Simulation summary

Formula, Symmetry, Case, Theory, Lowest zone-centre optic mode frequency (negative when imaginary) [cm⁻¹]
Mg₂ScSn, P4/mmm, biaxially strained by +1.2% in the (001) plane, GGA-PBEsol, 142.4